Calculated properties

At the r2SCAN+SOC level, V_Zn (q = 0) (next to 7 Ga and 3 Zn) in LaZn5Ga7 (space group C2, monoclinic) (26 atoms per supercell, pure elements as reference) (remark: doubtful) shows an E_form of -0.24 eV.
According to HSE06 hybrid DFT, a neutral Cd interstitial in Cd6S5Se (space group P2/m) (48-atom cell, from the pure elements) (remark: doubtful: it includes the strain energy of another functional's geometry) has an E_form of 2.11 eV.
At the GGA-PBEsol level, Ge_Se (q = 0) (site 3 of 3) in Sn2Ge3S2Se3 (space group Cm, monoclinic) (30 atoms per supercell, pure elements as reference) shows an E_form of 1.56 eV.
At the GGA-PBEsol level, Ta_Zn (q = 0) (next to 6 Zn and 8 Zr) in Zr5TaZn4 (space group P4/mmm, tetragonal) (40 atoms per supercell, pure elements as reference) shows an E_form of 0.75 eV.
At the HSE06 hybrid DFT level, a neutral In-on-Ag antisite (11-fold site) in Ni4Ag3In3 (space group P-3m1) (30-atom cell, from the pure elements) (remark: doubtful: it includes the strain energy of another functional's geometry) shows an E_form of -0.87 eV.
At the HSE06 hybrid DFT level, a neutral Al vacancy in Ba2CaPt7Al2 (space group R-3m) (48-atom cell, from the pure elements) (remark: doubtful: it includes the strain energy of another functional's geometry) shows an E_form of 2.91 eV.
At the r2SCAN+D3(BJ) level, V_Zn (q = 0) in LaZnPS (space group R-3m, rhombohedral) (32 atoms per supercell, pure elements as reference) shows an E_form of 2.58 eV.
At the GGA-PBEsol level, V_S (q = 0) (site 3 of 3) in Ba6PtS5 (space group C2/m, monoclinic) (36 atoms per supercell, pure elements as reference) shows an E_form of 4.47 eV.
At the r2SCAN+D3(BJ)-ATM level, V_Se (q = 0) (site 1 of 3) in HfZrSe3Te (space group P-3m1, trigonal) (36 atoms per supercell, pure elements as reference) shows an E_form of 4.11 eV.
According to MACE-MPA-0 (machine-learned potential), V_Ti (q = 0) in ordered Hf0.5Ti0.5N (space group I41/amd, tetragonal) (32 atoms per supercell, pure elements as reference) has an E_form of 2.53 eV.
According to GGA-PBEsol, V_Ru (q = 0) (11-fold site) in ZrRu6P4 (space group P-6m2, hexagonal) (33 atoms per supercell, pure elements as reference) has an E_form of 1.75 eV.
At the BEEF-vdW level, a neutral O vacancy (site 1 of 4) in sigma-Ni2P2O7 (space group P21/c) (44-atom cell, from the pure elements) (remark: not the ground state; doubtful: it includes the strain energy of another functional's geometry) shows an E_form of 3.43 eV.
According to r2SCAN+D3(BJ)-ATM, Pt_Ge (q = 0) (site 1 of 3) in Ti4Pt4Ge3Si (space group Cm, monoclinic) (36 atoms per supercell, pure elements as reference) (remark: doubtful: it includes the strain energy of another functional's geometry) has an E_form of 2.47 eV.
According to BEEF-vdW, a neutral C interstitial in V5Co (space group Cmmm) (36-atom cell, Co-rich) (remark: doubtful: it includes the strain energy of another functional's geometry) has an E_form of -0.26 eV.
At the GGA-PBEsol level, Sb_i (q = 0) in La2Ni4AuSb3 (space group P-4m2, tetragonal) (30 atoms per supercell, pure elements as reference) shows an E_form of 2.22 eV.
According to GGA-PBEsol, Al_W (q = 0) in Ti2WAl (space group Fm-3m, cubic) (32 atoms per supercell, pure elements as reference) (remark: doubtful) has an E_form of -1.19 eV.
According to HSE06 hybrid DFT, Zr_In (q = 0) in Zr7In (space group Fm-3m, cubic) (32-atom cell, In-rich growth conditions) (remark: doubtful: it includes the strain energy of another functional's geometry) has an E_form of 1.02 eV.
According to r2SCAN meta-GGA, V_Cd (q = 0) (site 6 of 6) in ordered CdS0.5Se0.5 (space group Pmm2, orthorhombic) (32 atoms per supercell, pure elements as reference) has an E_form of 3.85 eV.
At the HSE06 hybrid DFT level, V_O (q = 0) (next to 4 Ca and 2 Sr) in ordered Sr0.5Ca0.5O (space group P4/mmm, tetragonal) (32 atoms per supercell, pure elements as reference) (remark: doubtful: it includes the strain energy of another functional's geometry) shows an E_form of 6.45 eV.
According to PET-OMat-S (machine-learned potential), a neutral Al-on-Ti antisite in TiCo5Al4 (space group P4/mmm) (40-atom cell, from the pure elements) has an E_form of -0.59 eV.
At the GGA-PBEsol level, a neutral P-on-Al antisite in Ga3AlPAs3 (space group Pmm2) (32-atom cell, from the pure elements) shows an E_form of 2.73 eV.
At the r2SCAN meta-GGA level, V_Si (q = 0) (site 4 of 10) in ordered Ge0.5Si6.5C (space group Cm, monoclinic) (32 atoms per supercell, pure elements as reference) (remark: doubtful: a label or description may not fit the structure that was computed) shows an E_form of 1.71 eV.
At the SCAN+rVV10 level, Hg_Cd (q = 0) in Cd2HgS2Se (space group I-4m2, tetragonal) (30 atoms per supercell, pure elements as reference) (remark: doubtful: it includes the strain energy of another functional's geometry) shows an E_form of 1.10 eV.
At the r2SCAN meta-GGA level, v_V (q = 0) in a sheet of VPO5 (28 atoms per supercell, pure elements as reference) shows an E_form of 13.41 eV.